{"compound": "Al2GaNi3", "space_group": "P4/mmm", "method": "DFT (r2SCAN)", "magnitude of CQ(Al) [MHz]": 0.725, "maximum aluminum nuclear quadrupole resonance (NQR) frequency [MHz]": 0.217}